First-principles data

With DFT-PBEsol, we obtain for L12 MgAg3 a bulk modulus K of 95 GPa.